Simulation summary

Q: What does RPBE on r²SCAN+rVV10 geometries give for a shorted capacitor of wurtzite AlN (0001) between Pt(111) electrodes (6 cation planes thick, fcc Pt strained to fit the film, abrupt single-domain model) (remark: the same calculation in HSE06 missed its lab check; the film is so thin that its interfaces distort its middle; an electrode reconstructed)?
A: The electron barrier (interface that the polarization points away from) is 3.05 eV, the electron barrier (interface that the polarization points toward) is 3.06 eV, the hole barrier (interface that the polarization points away from) is 1.29 eV and the hole barrier (interface that the polarization points toward) is 1.27 eV.

Task: estimate the LDA on r²SCAN+rVV10 geometries result for a short-circuited TiN(111)/Al$_{0.67}$Sc$_{0.33}$N(0001)/TiN(111) capacitor with a wurtzite film and Ti-terminated electrodes (8 cation planes thick, ordered alloy with zigzag chains of the rarer cation, rock-salt TiN strained to fit the film, abrupt single-domain model, with 1 N added for each outermost cation at its top interface, polarized away from the top interface) (remark: the same calculation in HSE06 missed its lab check; the electrode is strained by up to 5.6%; an electrode reconstructed).
Answer: electron barrier (interface that the polarization points away from) 1.77 eV, electron barrier (interface that the polarization points toward) 1.28 eV, hole barrier (interface that the polarization points away from) 0.93 eV and hole barrier (interface that the polarization points toward) 1.42 eV

Task: estimate the HSE06 band edges on the r²SCAN+rVV10 line-up result for a shorted capacitor of polar (Pca21) ZrO2 (001) between N-ended VN(111) electrodes (8 cation planes thick, rock-salt VN strained to fit the film, abrupt single-domain model, polarization counted from cubic fluorite) (remark: this method missed its lab check; the electrode is strained by up to 5.0%; an electrode reconstructed).
Answer: electron barrier (interface that the polarization points away from) 2.46 eV, electron barrier (interface that the polarization points toward) 2.95 eV, hole barrier (interface that the polarization points away from) 3.12 eV and hole barrier (interface that the polarization points toward) 2.63 eV

Task: estimate the PBEsol with a finer k-mesh on r²SCAN+rVV10 geometries result for a shorted MFM stack of RuAl(110)/o-Hf$_{0.5}$Zr$_{0.5}$O$_2$(001) (Pca21)/RuAl(110) (8 cation planes thick, ordered alloy, CsCl-type RuAl strained to fit the film, abrupt single-domain model, polarization counted from cubic fluorite) (remark: the same calculation in HSE06 missed its lab check).
Answer: electron barrier (interface that the polarization points away from) 1.46 eV, electron barrier (interface that the polarization points toward) 1.33 eV, hole barrier (interface that the polarization points away from) 2.59 eV and hole barrier (interface that the polarization points toward) 2.71 eV

Q: What does spin-polarized r²SCAN+rVV10 on geometries relaxed without spin give for a short-circuited RuO$_2$(101)/AlN(0001)/RuO$_2$(101) capacitor with a wurtzite film and O-terminated electrodes (8 cation planes thick, rutile RuO2 strained to fit the film, single domain) (remark: the same calculation in HSE06 missed its lab check; an electrode reconstructed; an interface reacted)?
A: The electron barrier (interface that the polarization points away from) is 4.09 eV, the electron barrier (interface that the polarization points toward) is 2.74 eV, the hole barrier (interface that the polarization points away from) is 0.80 eV and the hole barrier (interface that the polarization points toward) is 2.15 eV.

Task: estimate the PBEsol on r²SCAN+rVV10 geometries result for a shorted capacitor of wurtzite AlN (0001) between Al-ended CoAl(001) electrodes (8 cation planes thick, CsCl-type CoAl strained to fit the film, abrupt single-domain model) (remark: the same calculation in HSE06 missed its lab check).
Answer: electron barrier (interface that the polarization points away from) 1.37 eV, electron barrier (interface that the polarization points toward) 2.41 eV, hole barrier (interface that the polarization points away from) 2.88 eV and hole barrier (interface that the polarization points toward) 1.84 eV

Q: What does PBEsol with a finer k-mesh on r²SCAN+rVV10 geometries give for a short-circuited TiN(111)/AlN(0001)/TiN(111) capacitor with a wurtzite film and Ti-terminated electrodes (6 cation planes thick, rock-salt TiN strained to fit the film, abrupt single-domain model) (remark: the same calculation in HSE06 missed its lab check; the film is so thin that its interfaces distort its middle; sensitive to spin)?
A: The electron barrier (interface that the polarization points away from) is 1.82 eV, the electron barrier (interface that the polarization points toward) is 2.06 eV, the hole barrier (interface that the polarization points away from) is 2.41 eV and the hole barrier (interface that the polarization points toward) is 2.18 eV.

Q: What does PBEsol on r²SCAN+rVV10 geometries give for the Al(111)/wz-Al$_{0.67}$Sc$_{0.33}$N(0001)/Al(111) heterostructure under short-circuit conditions (8 cation planes thick, ordered alloy with zigzag chains of the rarer cation, fcc Al strained to fit the film, abrupt single-domain model, with 1 N added for each outermost cation at its top interface, polarized toward the top interface) (remark: the same calculation in HSE06 missed its lab check; an electrode reconstructed; a band edge is near the Fermi level in r2SCAN+rVV10, so carriers may spill into the film)?
A: The electron barrier (interface that the polarization points away from) is 0.51 eV, the electron barrier (interface that the polarization points toward) is -0.11 eV, the hole barrier (interface that the polarization points away from) is 2.17 eV and the hole barrier (interface that the polarization points toward) is 2.79 eV.

Q: What does HSE06 band edges on the r²SCAN+rVV10 line-up give for the Ru/o-Hf$_{0.5}$Zr$_{0.5}$O$_2$/Ru stack in short circuit ((111)-oriented Pca2_1 film, (0001)-oriented metal) (6 cation planes thick, ordered alloy, hcp Ru strained to fit the film, abrupt single-domain model, polarization counted from cubic fluorite, with 1/2 O added for each outermost cation at its top interface, polarized toward the top interface) (remark: this method missed its lab check)?
A: The electron barrier (interface that the polarization points away from) is 2.32 eV, the electron barrier (interface that the polarization points toward) is 2.87 eV, the hole barrier (interface that the polarization points away from) is 3.44 eV and the hole barrier (interface that the polarization points toward) is 2.90 eV.

Task: estimate the PBEsol on r²SCAN+rVV10 geometries result for a shorted capacitor of tetragonal (P4mm) KNbO3 (001) between Pd(001) electrodes (17 cation planes thick, ending in KO, fcc Pd strained to fit the film, abrupt single-domain model) (remark: the same calculation in HSE06 missed its lab check).
Answer: electron barrier (interface that the polarization points away from) 1.24 eV, electron barrier (interface that the polarization points toward) 0.57 eV, hole barrier (interface that the polarization points away from) 0.31 eV and hole barrier (interface that the polarization points toward) 0.97 eV

Q: What does PBEsol with a finer k-mesh on r²SCAN+rVV10 geometries give for the TiN/o-Hf$_{0.5}$Zr$_{0.5}$O$_2$/TiN stack in short circuit ((001)-oriented Pca2_1 film, Ti-terminated (111) electrodes) (8 cation planes thick, ordered alloy, at -1% biaxial strain, rock-salt TiN strained to fit the film, abrupt single-domain model, polarization counted from cubic fluorite) (remark: the same calculation in HSE06 missed its lab check)?
A: The electron barrier (interface that the polarization points away from) is 0.85 eV, the electron barrier (interface that the polarization points toward) is 0.78 eV, the hole barrier (interface that the polarization points away from) is 3.22 eV and the hole barrier (interface that the polarization points toward) is 3.30 eV.

Q: What does LDA on r²SCAN+rVV10 geometries give for a shorted capacitor of tetragonal (P4mm) BaTiO3 (001) between Ir(001) electrodes (17 cation planes thick, ending in TiO2, fcc Ir strained to fit the film, abrupt single-domain model) (remark: the same calculation in HSE06 missed its lab check; carriers spilled into the film in r2SCAN+rVV10, so barriers and fields reflect a pinned band edge, not the interface)?
A: The electron barrier (interface that the polarization points away from) is 0.24 eV, the electron barrier (interface that the polarization points toward) is -0.33 eV, the hole barrier (interface that the polarization points away from) is 1.52 eV and the hole barrier (interface that the polarization points toward) is 2.09 eV.

Q: What does HSE06 band edges on the r²SCAN+rVV10 line-up give for the TaC/o-HfO$_2$/TaC stack in short circuit ((001)-oriented Pca2_1 film, C-terminated (111) electrodes) (8 cation planes thick, rock-salt TaC strained to fit the film, single domain, polarization counted from cubic fluorite) (remark: this method missed its lab check; an electrode reconstructed; an interface reacted)?
A: The electron barrier (interface that the polarization points away from) is 3.15 eV, the electron barrier (interface that the polarization points toward) is 3.59 eV, the hole barrier (interface that the polarization points away from) is 3.12 eV and the hole barrier (interface that the polarization points toward) is 2.68 eV.

Q: What does LDA on r²SCAN+rVV10 geometries give for a short-circuited CoSi$_2$(001)/AlN(0001)/CoSi$_2$(001) capacitor with a wurtzite film and Co-terminated electrodes (8 cation planes thick, fluorite-type CoSi2 strained to fit the film, abrupt single-domain model) (remark: the same calculation in HSE06 missed its lab check; an electrode reconstructed)?
A: The electron barrier (interface that the polarization points away from) is 3.16 eV, the electron barrier (interface that the polarization points toward) is 1.87 eV, the hole barrier (interface that the polarization points away from) is 1.12 eV and the hole barrier (interface that the polarization points toward) is 2.42 eV.

Q: What does PBEsol on r²SCAN+rVV10 geometries give for a short-circuited metal-ferroelectric-metal stack of orthorhombic Pca2_1 Hf$_{0.5}$Zr$_{0.5}$O$_2$(001) with SrO-terminated SrVO$_3$(001) on both sides (8 cation planes thick, ordered alloy, cubic perovskite SrVO3 strained to fit the film, abrupt single-domain model, polarization counted from cubic fluorite) (remark: the same calculation in HSE06 missed its lab check; the electrode is strained by up to 6.8%; sensitive to spin)?
A: The electron barrier (interface that the polarization points away from) is 1.45 eV, the electron barrier (interface that the polarization points toward) is 1.80 eV, the hole barrier (interface that the polarization points away from) is 2.59 eV and the hole barrier (interface that the polarization points toward) is 2.24 eV.

Q: What does PBEsol with a finer k-mesh on r²SCAN+rVV10 geometries give for the Hf(0001)/w-AlN(0001)/Hf(0001) junction in short circuit (8 cation planes thick, hcp Hf strained to fit the film, single domain) (remark: the same calculation in HSE06 missed its lab check; an interface reacted)?
A: The electron barrier (interface that the polarization points away from) is 1.96 eV, the electron barrier (interface that the polarization points toward) is 2.33 eV, the hole barrier (interface that the polarization points away from) is 2.27 eV and the hole barrier (interface that the polarization points toward) is 1.91 eV.